* Zr3C2N, (10-10)-oriented film, about 8 Å thick ({211} on the underlying cubic axes), with Si for the outermost C: HSE06 hybrid DFT electron work function 4.37 eV
* PtPdSi (Pnma): HSE12 near-Fermi-level density of states (DOS, window half-width ≈ 0.4 eV) 0.134 states/eV per atom
* Zr2Si (I4/mcm), Bi substituting for Si, 1 in 8: r2SCAN meta-GGA energy of substitution 1.71 eV
* cubic indium arsenide (F-43m): optB88-vdW theoretical energy separation between the highest filled and lowest empty states 0.000 eV
* Ta5W2CN6 (P3m1): MACE-MPA-0 (machine-learned potential) Voigt–Reuss–Hill shear modulus 128.1 GPa, isotropic Young's modulus in the Voigt–Reuss–Hill (VRH) scheme 342.9 GPa, C11 551.2 GPa, C12 256.1 GPa, C13 230.9 GPa, C33 646.2 GPa
* InGa2AlSe6 (C2/c), (001) surface, 13.0 Å film: HSE06 hybrid DFT theoretical direct band gap 1.808 eV
* Sc4CNO2 (I4/mmm), (100)-oriented surface, 11.2 Å film: HSE06 hybrid DFT (remark: doubtful) electron work function 2.04 eV
* Sr2MnAsO6 (I4/m), neutral Mn vacancy, 40-atom cell, from the pure elements: GGA-PBEsol (remark: doubtful) formation energy 2.88 eV
* Ba3CaMg (Cmcm), (001) surface, 6.2 Å film: HSE06 hybrid DFT electron work function 2.41 eV
* thallium carbodiimide (Tl2CN2) (P-1), neutral N-on-C antisite defect (site 2 of 2), 30-atom cell: HSE06 hybrid DFT theoretical widest DOS gap near the Fermi level EF 2.135 eV, theoretical energy separation between the highest filled and lowest empty states 0.000 eV
* WMoRu5Co (Amm2), Pd substituting for Co, 1 in 4: BEEF-vdW (remark: doubtful: it includes the strain energy of another functional's geometry) energy of substitution 0.00 eV
* Sn4SeTe3 (P2/c), Sb substituting for Se, 1 in 4: GGA-PBEsol (remark: doubtful) energy of substitution 0.86 eV